At the HSE06 ΔSCF on r2SCAN geometries level, a Zn atom (with a share of the trapped electrons; neighbours O at 1.96, 1.98 and 2.12 Å; nearest metal In at 2.58 Å; 1.74 Å from the defect) at an O vacancy (charge 0; the missing O was bonded to 1 In, 1 Ga and 1 Zn; nearest metals In at 1.5 Å, Zn at 1.7 Å, Ga at 2.7 Å, Zn at 2.9 Å and Zn at 3.5 Å) in amorphous InGaZnO4 with a low mass density of 4.75 g cm⁻³ (remark: not checked against measurements; a learned potential made the glass; includes a lasting rearrangement of the glass) shows a core-level Zn 2p binding-energy shift (relative to its element's mean in the defect-free film) of -0.84 eV.

According to r2SCAN ΔSCF, a Zn atom (neighbours O at 1.87, 1.87 and 2.07 Å; H at 1.81 Å; nearest metal In at 2.93 Å; 1.81 Å from the defect) at an O vacancy holding one H (charge +1; as H on metal; the missing O was bonded to 3 In and 1 Zn; nearest metals Zn at 1.9 Å, In at 2.2 Å, In at 2.3 Å, In at 2.7 Å and Zn at 3.6 Å) in amorphous In-Ga-Zn-O (In:Ga:Zn = 1:1:2) (remark: not checked against measurements; a learned potential made the glass; includes a lasting rearrangement of the glass; without the cell's charged background, about 0.2 eV higher per unit of positive charge) has a core-level Zn 2p binding-energy shift (relative to its element's mean in the defect-free film) of 0.55 eV.

According to HSE06 ΔSCF on r2SCAN geometries, a Zn atom (neighbours O at 1.93, 1.96, 2.16 and 2.30 Å; H at 1.65 Å; nearest metal Zn at 2.95 Å; 1.65 Å from the defect) at an O vacancy holding two H (charge +2; as one H on metal and a hydroxyl; the missing O was bonded to 1 In and 3 Zn; nearest metals Zn at 1.8 Å, In at 2.0 Å, Zn at 2.4 Å, Zn at 2.4 Å and In at 3.6 Å) in amorphous In-Ga-Zn-O (In:Ga:Zn = 5:1:6) (remark: not checked against measurements; a learned potential made the glass; includes a lasting rearrangement of the glass; without the cell's charged background, about 0.2 eV higher per unit of positive charge) has a core-level Zn 2p binding-energy shift (relative to its element's mean in the defect-free film) of 0.10 eV.

According to LAK ΔSCF on r2SCAN geometries, a Zn atom (neighbours O at 1.85, 1.87 and 1.99 Å; nearest metal Zn at 3.10 Å; 1.89 Å from the defect) at an O vacancy (charge +2; the missing O was bonded to 3 In and 1 Zn; nearest metals Zn at 1.9 Å, In at 2.3 Å, In at 2.4 Å, In at 2.6 Å and In at 3.4 Å) in amorphous In-Ga-Zn-O (In:Ga:Zn = 3:1:2) (remark: not checked against measurements; a learned potential made the glass; includes a lasting rearrangement of the glass; without the cell's charged background, about 0.2 eV higher per unit of positive charge) has a core-level Zn 2p binding-energy shift (relative to its element's mean in the defect-free film) of 0.70 eV.

At the HSE06 ΔSCF on r2SCAN geometries level, a tellurium-on-oxygen substitution (Te_O) in wurtzite OZn (charge 0, atom: Zn with 3 O at 1.96 Å and 1 Te at 2.47 Å, 2.5 Å from the defect) (remark: such values missed their lab check, which had only other elements) shows a core-level Zn 2p binding-energy shift (relative to the perfect crystal) of 0.20 eV.

At the LAK ΔSCF on r2SCAN geometries level, a Zn atom (neighbours O at 1.94, 2.04 and 2.06 Å; H at 1.65 Å; nearest metal Zn at 2.82 Å; 1.65 Å from the defect) at an O vacancy holding one H (charge +1; as H on metal; the missing O was bonded to 2 In and 2 Zn; nearest metals Zn at 1.8 Å, Zn at 2.0 Å, In at 2.3 Å, In at 2.6 Å and Ga at 3.4 Å) in amorphous In-Ga-Zn oxide (In:Ga:Zn = 2:1:1) (remark: not checked against measurements; a learned potential made the glass; without the cell's charged background, about 0.2 eV higher per unit of positive charge) shows a core-level Zn 2p binding-energy shift (relative to its element's mean in the defect-free film) of 0.89 eV.

At the HSE06 ΔSCF on r2SCAN geometries level, a Zn atom (with a share of the trapped electrons; neighbours O at 2.07, 2.07 and 2.15 Å; nearest metal Ga at 2.39 Å; 3.21 Å from the defect) at an O vacancy holding one H (charge -1; as H on metal; the missing O was bonded to 2 Ga and 2 Zn; nearest metals Ga at 1.8 Å, Zn at 2.6 Å, Zn at 2.8 Å, Zn at 3.3 Å and Zn at 3.4 Å) in non-crystalline Ga-Zn oxide of metal composition Ga:Zn = 1:2 (remark: not checked against measurements; a learned potential made the glass; metals trap two of the electrons, and in HSE06 such forms are almost never as stable as charge +1; includes a lasting rearrangement of the glass; without the cell's charged background, about 0.2 eV higher per unit of positive charge) shows a core-level Zn 2p binding-energy shift (relative to its element's mean in the defect-free film) of -0.38 eV.

According to LAK ΔSCF on r2SCAN geometries, a Zn atom (with a share of the trapped electrons; neighbours O at 1.96, 1.99 and 2.04 Å; nearest metal Zn at 2.48 Å; 2.11 Å from the defect) at an O vacancy holding one H (charge -1; as H on metal; the missing O was bonded to 1 In, 1 Ga and 2 Zn; nearest metals Zn at 1.6 Å, In at 1.6 Å, Zn at 2.1 Å, Zn at 2.4 Å and Ga at 2.9 Å) in amorphous In-Ga-Zn-O (In:Ga:Zn = 1:1:4) (remark: not checked against measurements; a learned potential made the glass; it may ionize in a larger cell; metals trap two of the electrons, and in HSE06 such forms are almost never as stable as charge +1; without the cell's charged background, about 0.2 eV higher per unit of positive charge) has a core-level Zn 2p binding-energy shift (relative to its element's mean in the defect-free film) of -0.04 eV.

At the HSE06 ΔSCF on r2SCAN geometries level, a Zn atom (neighbours O at 1.97, 1.98, 2.00 and 2.16 Å; nearest metal Zn at 2.83 Å; 2.3 Å from the defect) at an O vacancy (charge +2; the missing O was bonded to 2 In and 2 Zn; nearest metals Zn at 2.3 Å, In at 2.5 Å, Zn at 2.6 Å, In at 3.1 Å and In at 3.3 Å) in amorphous In-Ga-Zn oxide (In:Ga:Zn = 4:2:3) (remark: not checked against measurements; a learned potential made the glass; without the cell's charged background, about 0.2 eV higher per unit of positive charge) shows a core-level Zn 2p binding-energy shift (relative to its element's mean in the defect-free film) of 0.33 eV.

At the HSE06 ΔSCF on r2SCAN geometries level, a Zn atom (neighbours O at 1.92, 1.93 and 2.02 Å; H at 1.60 Å; nearest metal Zn at 2.64 Å; 1.6 Å from the defect) at an O vacancy holding two H (charge +2; as one H on metal and a hydroxyl; the missing O was bonded to 2 In and 2 Zn; nearest metals Zn at 1.8 Å, Zn at 2.3 Å, In at 2.5 Å, In at 2.6 Å and Zn at 2.8 Å) in amorphous In-Zn oxide (In:Zn = 1:3) (remark: not checked against measurements; a learned potential made the glass; without the cell's charged background, about 0.2 eV higher per unit of positive charge) shows a core-level Zn 2p binding-energy shift (relative to its element's mean in the defect-free film) of 0.32 eV.

At the LAK ΔSCF on r2SCAN geometries level, the nearest metal to an H on metal at interstitial H (charge -1) in amorphous Ga-Zn oxide (Ga:Zn = 1:1) (remark: not checked against measurements; a learned potential made the glass; without the cell's charged background, about 0.2 eV higher per unit of positive charge; some sites include a lasting rearrangement of the glass; most sites probably have a lower form) shows a core-level Zn 2p binding-energy shift (relative to its element's mean in the defect-free film, mean over 6 sites where that is Zn) of -0.03 eV, a core-level Zn 2p binding-energy shift (relative to its element's mean in the defect-free film, lowest of 6 sites where that is Zn) of -0.51 eV and a core-level Zn 2p binding-energy shift (relative to its element's mean in the defect-free film, highest of 6 sites where that is Zn) of 0.44 eV.

At the LAK ΔSCF on r2SCAN geometries level, a Zn atom (with a share of the trapped electrons; neighbours O at 1.94, 1.94 and 2.37 Å; nearest metal Ga at 2.36 Å; 1.82 Å from the defect) at an O vacancy holding one H (charge -1; as H on metal; the missing O was bonded to 2 Ga and 2 Zn; nearest metals Ga at 1.3 Å, Zn at 1.8 Å, Zn at 2.0 Å, Zn at 3.1 Å and Ga at 3.6 Å) in amorphous In-Ga-Zn-O (In:Ga:Zn = 1:3:6) (remark: not checked against measurements; a learned potential made the glass; metals trap two of the electrons, and in HSE06 such forms are almost never as stable as charge +1; includes a lasting rearrangement of the glass; without the cell's charged background, about 0.2 eV higher per unit of positive charge) shows a core-level Zn 2p binding-energy shift (relative to its element's mean in the defect-free film) of 0.32 eV.